DFT results

With r2SCAN+rVV10, we obtain for an Al2O3 monolayer (α-In2Se3 prototype) (single-domain polarization reversal in a frozen cell, starting from fourfold metal below, sixfold above, reaction coordinate s = path length in all-atom coordinates) (remark: not checked against measurements) an electrostatic potential step ΔV at path length s = 0.26 Å (upper minus lower vacuum) of -4.02 V, an electrostatic potential step ΔV at path length s = 0.55 Å (upper minus lower vacuum) of -3.63 V, an electrostatic potential step ΔV at path length s = 0.83 Å (upper minus lower vacuum) of -2.93 V, an electrostatic potential step ΔV at path length s = 1.04 Å (upper minus lower vacuum) of -2.24 V, an electrostatic potential step ΔV at path length s = 1.38 Å (upper minus lower vacuum) of -0.98 V and an electrostatic potential step ΔV at path length s = 1.66 Å (upper minus lower vacuum) of -0.23 V.